Simulation summary

Y6GeSe2S3 (space group C2/m) by r²SCAN → ΔEf -2.04 eV per atom
MnAg2Zn4 (space group Cmmm) by r²SCAN → ε′(633 nm) -10, ε2 at 633 nm 22
AgCu3La4 (space group No. 25) by r²SCAN → mean La Bader volume 26.7 Å^3, mean Cu Bader volume 24.1 Å^3, mean Ag Bader volume 28.5 Å^3
ErRbSnTe3 (space group No. 11) by r2SCAN+rVV10 → Sn–Te nearest-neighbor distance 2.83 Å, Er–Te nearest-neighbor distance 3.01 Å, Rb–Te nearest-neighbor distance 3.61 Å
Bi2La4N2P (space group No. 12) by r2SCAN+rVV10 → EFG Vzz (N) -1.17 ×10²¹ V/m², nitrogen electric field gradient (EFG) asymmetry parameter 0.02, absolute value of the nuclear quadrupole coupling constant of nitrogen 0.579 MHz, highest-frequency N NQR line 0.437 MHz
Ba2HgSb2 (space group Cmc21), 121Sb Mössbauer spectrum by r2SCAN+rVV10 → average Mössbauer isomer shift (IS) referenced to InSb 0.40 mm/s
UICl2 (space group Cmcm) by r2SCAN+rVV10 → me* 1.30 m_e
AsCoTe (space group No. 14) by r²SCAN → product of resistivity and electron mean free path along the least favourable axis 119 ×10⁻¹⁶ Ω m²
In3Sc5Zr (space group No. 193) by r²SCAN → DOS at the Fermi level 0.69 per eV per atom
BCTi2 (space group No. 63) by r²SCAN → average QTAIM charge of Ti 1.62 e, average QTAIM charge of B -1.28 e, average QTAIM charge of C -1.96 e
Pt2ScZn (space group No. 139) by r²SCAN → Fermi-level DOS projected onto Sc 3d orbitals (per eV per Sc atom) 0.46, Fermi-level DOS projected onto Pt 5d orbitals (per eV per Pt atom) 0.084, Fermi-level DOS projected onto Zn 3d orbitals (per eV per Zn atom) 0.007
Ga2MnZn6 (space group No. 12) by r²SCAN → shortest Zn–Zn bond length 2.68 Å, Mn–Ga nearest-neighbor distance 2.71 Å
N4SrZnZr2 (space group No. 63) by r2SCAN shifted to the HSE06 gap → na(589 nm) 3.32, real part of the refractive index for E ∥ b at 589 nm 3.09, refractive index for 589 nm light polarised parallel to the c-axis 2.89
Cu3Cr4Ti2Se12 (space group C2/c) by r²SCAN → ΔEf -0.86 eV per atom
Ag2ZnIn2S5 (space group Cm) by HSE06 → calculated Eg (direct) 1.24 eV, calculated E_gap with SO coupling 1.24 eV
AgLaSn (space group No. 186) by r²SCAN → shear modulus G 36.9 GPa, Young's modulus (Y) 93.3 GPa, ν 0.26, crystallographic density Dx 7.55 g/cm³, bulk modulus under hydrostatic loading 63.0 GPa, universal anisotropy 0.46
IrK4O6 (space group No. 167) by r²SCAN → net magnetization 0.09 μB per atom
AgAlAu3 (space group No. 14) by r²SCAN → mean atomic volume 17.8 Å³/atom
Hg2Co3O8 (space group P-1) by r2SCAN+U → effective electron mass at 2° to the a direction 1.9 m_e, electron effective mass along a direction 20° from [01−1] 3.5 m_e, electron effective mass along a direction 16° from [011] 6.6 m_e
Nb3S (space group No. 121) by r²SCAN → mean atomic volume 16.3 Å³/atom
C11H17Br2InN4OS (space group P-1) by r2SCAN+rVV10 → 2p-projected electron count per N site in the occupied bands 3.3, VBM-referenced center of mass of the occupied N 2p partial DOS -4.90 eV, 1s-projected electron count per H site in the occupied bands 0.6, VBM-referenced center of mass of the occupied H 1s partial DOS -5.72 eV, 5s-projected electron count per In site in the occupied bands 0.8, VBM-referenced center of mass of the occupied In 5s partial DOS -6.32 eV
CdCl6RbRu (space group No. 5) by r2SCAN+rVV10 → mean atomic volume 28.9 Å³/atom
AlGa2Pd4Sc (space group No. 166) by r²SCAN → product of resistivity and electron mean free path along the least favourable axis 12.3 ×10⁻¹⁶ Ω m²
NbRu4Ti5 (space group No. 123) by r²SCAN → mean atomic volume 15.0 Å³/atom
AgAuMg3 (space group No. 12) by r²SCAN → Mg–Au nearest-neighbor distance 2.75 Å, Mg–Ag nearest-neighbor distance 2.84 Å
La2RuSn2 (space group C2/m), 99Ru Mössbauer spectrum by r²SCAN → isomer shift at Ru nuclei with respect to a metallic Ru absorber -0.56 mm/s, Ru Mössbauer quadrupole coupling constant e²qQ -0.37 mm/s, EFG Vzz (Ru) -4.79 ×10²¹ V/m², ruthenium electric field gradient (EFG) asymmetry parameter 0.68
Br7Na3Pu (space group No. 8) by HSE06 → calculated band gap 1.49 eV
AgDySn (space group No. 186) by r²SCAN → Ag–Sn nearest-neighbor distance 2.80 Å, Dy–Ag nearest-neighbor distance 3.03 Å
In2LaRh3 (space group No. 191) by r²SCAN → dip position in the reflection spectrum 600 nm, reflectivity at the dip wavelength 53 %
Sr3Mg2Zn7 (space group R-3m) by r²SCAN → unscreened free-carrier plasma energy ħω_p 4.64 eV, unscreened plasma energy (minimum over polarisation directions) 3.99 eV, ħω of the lowest plasmon 10.86 eV, −ε′/ε″ (633 nm) 1.3, solar energy absorption of an opaque layer 25 %, luminous transmittance of a 10 nm thick film 35 %
Al2CuPd8 (space group No. 12) by r²SCAN → single-crystal elastic constant C44 64.8 GPa, single-crystal elastic constant C55 28.6 GPa, single-crystal elastic constant C66 74.1 GPa, single-crystal elastic constant C15 -22.7 GPa, single-crystal elastic constant C25 12.1 GPa, single-crystal elastic constant C35 13.4 GPa
Ag2Sn2Sr3 (space group No. 57) by r²SCAN → mean Sr Bader volume 21.9 Å^3, mean Ag Bader volume 29.0 Å^3, mean Sn Bader volume 42.8 Å^3